First-principles data

Within G₀W₀@r2SCAN, AuScS2 [R-3m] (start: r²SCAN) is found to have a G0W0-corrected r2SCAN minimum direct band gap of 3.35 eV and a lowest direct bandgap relative to the fundamental bandgap (one-shot GW from r2SCAN) of 0.84 eV.
Sr3As4 [Fdd2] (start: r²SCAN) was studied in G₀W₀@r2SCAN, where its G0W0-corrected r2SCAN minimum direct band gap equals 1.66 eV and its lowest direct bandgap relative to the fundamental bandgap (one-shot GW from r2SCAN) equals 0.26 eV.